DFT results

formula	symmetry	case	method	heat of solution of O on N's site [eV]	heat of solution of O on N's site at saturation [eV]	change of volume by one atom of O on N's site [Å³]
HfWN₂ (hafnium tungsten nitride)	P6₃/mmc	dilute O impurity	r²SCAN	-1.84	2.60	0.7
Sc₂TaN₃ (scandium tantalum nitride)	P6₃/mmc	dilute O impurity	r²SCAN	-5.33	0.35	-0.5
AmN	Fm-3m	dilute O solute	r²SCAN	-5.73	-0.03	1.1
Sc₈Hf₂N₉ (scandium hafnium nitride)	R3̄m	dilute O impurity	r²SCAN	-7.58	-0.57	-1.5
Sc₅Ti₄N₇ (scandium titanium nitride)	C2/m	dilute O impurity	r²SCAN	-6.73	0.27	-1.6
Hf₂InN (hafnium indium nitride)	P6₃/mmc	dilute O impurity	r²SCAN	-4.37	1.21	-0.3
Zr₂₄N₃₁ (zirconium nitride)	R3	dilute O impurity	r²SCAN	-2.97	1.15	0.3
CeYN₂ (cerium yttrium nitride)	R3̄m	dilute O impurity	PBEsol	-6.04	0.15	-1.5
Zr15N16	P-1	dilute O solute	r²SCAN	-3.07	1.15	-0.3
CeSmN₂ (cerium samarium nitride)	I4₁/amd	dilute O impurity	r²SCAN	-6.52	0.08	-0.4
ScHf₂N (scandium hafnium nitride)	R3m	dilute O impurity	r²SCAN	-7.52	-0.51	-2.0
Hf5TiN6	C2/m	dilute O solute	r²SCAN	-4.07	1.18	1.0
ScZrN2	R-3m	dilute O solute	r²SCAN	-5.55	0.36	-0.3
Y6Hf5N9	R-3m	dilute O solute	r²SCAN	-7.10	-0.49	-2.1
TiTc₂N₄ (titanium technetium nitride)	Pnnm	dilute O impurity	r²SCAN	-2.68	0.33	1.3
Sc₃HfN₄ (scandium hafnium nitride)	R3̄m	dilute O impurity	r²SCAN	-6.47	-0.24	-1.1